First-principles data

At the DFT-r2SCAN level, Cs2LiAgThO4 (Cm) shows a ΔH_f of -2.15 eV atom⁻¹.
At the DFT (LDA) level, tetragonal Ca2La4Hf2ON (I4/mmm) (remark: doubtful: it includes the strain energy of another functional's geometry) shows a ΔH_f of -0.69 eV atom⁻¹.
According to PET-OMat-S+D3(BJ) (machine-learned potential), tetragonal Cs2BaSrCl6 (P4/m) has a ΔH_f of -2.58 eV atom⁻¹.
According to DFT-HSE06, tetragonal IrAsO4 (I41md) (remark: doubtful: it includes the strain energy of another functional's geometry) has a ΔH_f of -0.96 eV atom⁻¹.
According to SevenNet-l3i5 (machine-learned potential), monoclinic InCuSnS3 (P21/m) has a ΔH_f of -0.37 eV atom⁻¹.
According to TPSS, Ti6HfAl (P-6m2) has a ΔH_f of -0.07 eV atom⁻¹.
According to DFT (LDA), tetragonal K2MgSiTe4 (I-4) has a ΔH_f of -0.67 eV atom⁻¹.
At the MACE-MPA-0 (machine-learned potential) level, monoclinic bismuth dioxide (C2/c) shows a ΔH_f of -1.17 eV atom⁻¹.
According to DFT-HSE06, Ge3C (P-4m2) (remark: doubtful: it includes the strain energy of another functional's geometry) has a ΔH_f of 0.56 eV atom⁻¹.
At the DFT-r2SCAN level, rhombohedral Rh2Cu3 (R-3m) shows a ΔH_f of 0.21 eV atom⁻¹.
At the DFT-PBEsol level, TaVSi4 (Cm) shows a ΔH_f of -0.16 eV atom⁻¹.
According to mBEEF, trigonal NaScSSe (P3m1) has a ΔH_f of -1.79 eV atom⁻¹.
At the DFT-r2SCAN level, orthorhombic Ba3Mg4O7 (Immm) shows a ΔH_f of -2.39 eV atom⁻¹.
At the DFT-PBEsol level, monoclinic BaSr5Ni2O8 (C2) shows a ΔH_f of -2.25 eV atom⁻¹.
At the MACE-MPA-0 (machine-learned potential) level, KGeSb (P3m1) shows a ΔH_f of -0.26 eV atom⁻¹.
According to DFT-PBEsol, RbZnP (P63/mmc) has a ΔH_f of -0.42 eV atom⁻¹.
According to AM05, orthorhombic MoPt5 (Cmmm) (remark: doubtful: it includes the strain energy of another functional's geometry) has a ΔH_f of -0.21 eV atom⁻¹.
At the r2SCAN+D3(BJ) level, monoclinic indium sulfide bromide (C2/m) shows a ΔH_f of -0.98 eV atom⁻¹.
According to DFT-PBEsol, tetragonal K2Mg2PAs (P4mm) has a ΔH_f of -0.67 eV atom⁻¹.
At the DFT-HSE06 level, rhombohedral BAl4AsSb4 (R3m) shows a ΔH_f of 0.01 eV atom⁻¹.
At the DFT (LDA) level, tetragonal Rb4TlBr5 (I4) (remark: doubtful: it includes the strain energy of another functional's geometry) shows a ΔH_f of -1.78 eV atom⁻¹.
According to AM05, rhombohedral MgPb4SSe4 (R3m) (remark: doubtful: it includes the strain energy of another functional's geometry) has a ΔH_f of -0.49 eV atom⁻¹.
According to MACE-MPA-0 (machine-learned potential), trigonal KNaCu2Te2 (P-3m1) has a ΔH_f of -0.56 eV atom⁻¹.
At the MACE-MPA-0 (machine-learned potential) level, orthorhombic CaTi2N3 (Immm) shows a ΔH_f of -1.56 eV atom⁻¹.